crystal; case; method; remark; stable charge with the Fermi level at the VBM of Si0.75Ge0.25 [e]; stable charge with the Fermi level at the CBM of Si0.75Ge0.25 [e]
silicon vacancy near the interface of silicon pseudomorphic to Si0.75Ge0.25(001); site with 4 bonded Si neighbours, 2.0 Å into Si from interface 1; HISS; "one site in one model; shallow levels aren't counted; a nearby site is lower; a lower state of another sort isn't counted"; 1; -2